Simulation summary

AlBrI* → AlBr* + I* on the Al-terminated Al3Ta(110) surface
functional: optB88-vdW//rev-vdW-DF2
remark: this method puts whole depositions too far uphill; the surface itself rearranges
energy of reaction with all species adsorbed separately: 0.37 eV

the aqueous cleavage of the Si-H bond of SiH(SiH3)2-H (a cluster model of silicon) by water (helped by H3PO4), 3 further explicit waters, etchant at 1 mol/L, direct path with no adduct
functional: ωB97M-V/C-PCM//B3LYP-D4
remark: this method missed its lab check
Gibbs free energy barrier at 25 °C (largest rise from the reactants or any preceding minimum): 142.9 kJ mol⁻¹
lg(k/s⁻¹) per bond from Eyring theory at 25 °C and c(etchant) = 1 mol/L: -12.2

the gas-phase dissociative ionization e⁻ + GaCl(AsH3) → GaCl + AsH3⁺ + 2 e⁻
functional: B2GP-PLYP-D3(BJ)//ωB97X-D3(BJ)
remark: not checked against measurements
thermochemical reaction threshold ΔE(0 K): 9.81 eV

B1 magnesium monoxide, pair made of a N dopant on an O site and an O-site vacancy, in its lowest form at each charge
functional: HSE06
remark: not checked against measurements
variation in defect formation energy with Fermi level at the top of the valence band, charge state +1, isotropic volume change of -1.5%: 112 meV
variation in defect formation energy with Fermi level at the top of the valence band, charge state +1, isotropic volume change of +1.5%: -114 meV
change in defect formation energy at -2% biaxial strain in the (001) plane, most favorable orientation, charge state +1, Fermi level at the VBM: 205 meV
change in defect formation energy at +2% biaxial strain in the (001) plane, most favorable orientation, charge state +1, Fermi level at the VBM: -206 meV
strain-induced shift in formation energy for the lowest-energy defect orientation, uniaxial stress along [110], -1% strain, q = +1, E_F = E_VBM: 51 meV
strain-induced shift in formation energy for the lowest-energy defect orientation, uniaxial stress along [110], +1% strain, q = +1, E_F = E_VBM: -11 meV